Computed values

Compound, Space group, Functional, Result
K4Mn2O7, C2/m, r2SCAN+U, m_e* (DOS) 6.3 m₀; 300 K effective density of conduction-band states N_C 3.9e+20 cm⁻³; separation between the lowest conduction band and the next one of the same spin 0.73 eV; hole effective mass 8.9 m₀; valence band DOS mass 8.6 m₀; valence band effective density of states N_v at 300 K 6.4e+20 cm⁻³
Na2Sc2MoO6, C2/m, r2SCAN+U, m_e* (DOS) 2.1 m₀; 300 K effective density of conduction-band states N_C 7.9e+19 cm⁻³; separation between the lowest conduction band and the next one of the same spin 2.16 eV; ΔE from CBM to opposite-spin CBM 0.84 eV; hole effective mass 2.8 m₀; valence band DOS mass 1.7 m₀
NaRh(CO3)2, R-3, r²SCAN, m_e* (DOS) 19 m₀; 300 K effective density of conduction-band states N_C 2e+21 cm⁻³; E_CB2 − E_CB1 0.14 eV; hole effective mass 7.0 m₀; valence band DOS mass 16 m₀; valence band effective density of states N_v at 300 K 1.6e+21 cm⁻³
C14H18Co2N2O14, P-1, r2SCAN+U+rVV10, m_e* (DOS) 18 m₀; 300 K effective density of conduction-band states N_C 1.8e+21 cm⁻³; separation between the lowest conduction band and the next one of the same spin 0.39 eV; hole effective mass 22 m₀; effective hole mass in the layer plane 17 m₀; valence band DOS mass 9.9 m₀
NaLiIn2Te4, I-4, r2SCAN+rVV10, m_e* (DOS) 0.25 m₀; 300 K effective density of conduction-band states N_C 3.2e+18 cm⁻³; E_CB2 − E_CB1 0.90 eV; hole effective mass 0.84 m₀; valence band DOS mass 0.89 m₀; valence band effective density of states N_v at 300 K 2.1e+19 cm⁻³
SrSbO2F, P2_1/m, r²SCAN, m_e* (DOS) 2.9 m₀; 300 K effective density of conduction-band states N_C 1.2e+20 cm⁻³; E_CB2 − E_CB1 0.20 eV; hole effective mass 1.1 m₀; valence band DOS mass 1.5 m₀; valence band effective density of states N_v at 300 K 4.6e+19 cm⁻³
SrPr2Al2O7, I4/mmm, r²SCAN, m_e* (DOS) 0.60 m₀; 300 K effective density of conduction-band states N_C 1.2e+19 cm⁻³; E_CB2 − E_CB1 1.59 eV; hole effective mass 1.4 m₀; valence band DOS mass 3.2 m₀; valence band effective density of states N_v at 300 K 1.4e+20 cm⁻³
RaAgBr3, C2/m, r2SCAN+rVV10, m_e* (DOS) 0.32 m₀; 300 K effective density of conduction-band states N_C 4.5e+18 cm⁻³; E_CB2 − E_CB1 1.19 eV; hole effective mass 1.3 m₀; valence band DOS mass 1.6 m₀; valence band effective density of states N_v at 300 K 4.9e+19 cm⁻³